{"formula": "CsCu3Au6", "sg": "Cmmm", "xc": "PBE", "theoretical density [g/cm3]": 10.50, "atomization energy per atom [eV/atom]": 2.99, "N(E_F) [per eV per atom]": 0.26}
{"formula": "Ti2Sb", "sg": "I4/mmm", "xc": "r2SCAN+rVV10", "theoretical density [g/cm3]": 6.40, "atomization energy per atom [eV/atom]": 4.77, "N(E_F) [per eV per atom]": 0.73}
{"formula": "Rb3Mg(PH2)2(PO4)", "sg": "P-1", "xc": "r²SCAN", "theoretical density [g/cm3]": 2.29, "formation energy with respect to competing phases [meV per atom]": 50, "atomization energy per atom [eV/atom]": 3.73}
{"formula": "Rb2SeF6", "sg": "Fm-3m", "xc": "r2SCAN+rVV10", "theoretical density [g/cm3]": 3.92, "formation energy with respect to competing phases [meV per atom]": 21, "atomization energy per atom [eV/atom]": 3.50}
{"formula": "KLiIr4Si4", "sg": "P4/mmm", "xc": "PBE", "theoretical density [g/cm3]": 8.26, "atomization energy per atom [eV/atom]": 5.59, "N(E_F) [per eV per atom]": 0.18}
{"formula": "Gd2O2Se", "sg": "P-3m1", "xc": "r²SCAN", "theoretical density [g/cm3]": 7.83, "formation energy with respect to competing phases [meV per atom]": -105, "atomization energy per atom [eV/atom]": 6.59}
{"formula": "Tl2Zn3Ga4S12", "sg": "I-4", "xc": "r2SCAN+rVV10", "theoretical density [g/cm3]": 4.55, "formation energy with respect to competing phases [meV per atom]": 54, "atomization energy per atom [eV/atom]": 3.52}
{"formula": "NaLuO2", "sg": "C2/m", "xc": "PBEsol", "theoretical density [g/cm3]": 7.53}
{"formula": "Pb3ZnSi5O14", "sg": "P321", "xc": "r²SCAN", "theoretical density [g/cm3]": 5.97, "formation energy with respect to competing phases [meV per atom]": 61, "atomization energy per atom [eV/atom]": 5.60}
{"formula": "Na3VO4", "sg": "Fmm2", "case": "non-spin-polarized", "xc": "r2SCAN+U", "theoretical density [g/cm3]": 2.93, "experiment": "Na3VO4 (cubic): density 2.722 g/cm³"}
{"formula": "Th2N2Te", "sg": "P-3m1", "xc": "r2SCAN+rVV10", "theoretical density [g/cm3]": 9.45, "formation energy with respect to competing phases [meV per atom]": 83, "atomization energy per atom [eV/atom]": 6.99, "experiment": "Th2N2Te (U2N2Sb type, I4/mmm): density 9.44 g/cm³ (X-ray density, X-ray diffraction)"}
{"formula": "DyNiOsSi2", "sg": "P4/nmm", "xc": "r²SCAN", "theoretical density [g/cm3]": 9.86, "formation energy with respect to competing phases [meV per atom]": 30, "N(E_F) [per eV per atom]": 0.57}
{"formula": "Y5Cl", "sg": "P-3m1", "xc": "r²SCAN", "theoretical density [g/cm3]": 4.38, "atomization energy per atom [eV/atom]": 4.17, "N(E_F) [per eV per atom]": 0.922}
{"formula": "Rb3Cd2Cl2F5", "sg": "I4/mmm", "xc": "r²SCAN", "theoretical density [g/cm3]": 4.30, "atomization energy per atom [eV/atom]": 3.44}
{"formula": "Ag3HgZn", "sg": "P3m1", "xc": "r²SCAN", "theoretical density [g/cm3]": 11.00, "formation energy with respect to competing phases [meV per atom]": 78, "atomization energy per atom [eV/atom]": 2.05, "N(E_F) [per eV per atom]": 0.28}
{"formula": "OsTeS", "sg": "P213", "xc": "r2SCAN+rVV10", "theoretical density [g/cm3]": 10.56, "formation energy with respect to competing phases [meV per atom]": 82, "atomization energy per atom [eV/atom]": 4.98}